Computed values

compound & symmetry & theory & bulk modulus B [GPa] \\
\hline
Cu2HgO2 & P41212 & r2SCAN+U & 61 \\
Fe2CdF6 & P42/mnm & r2SCAN+U & 102 \\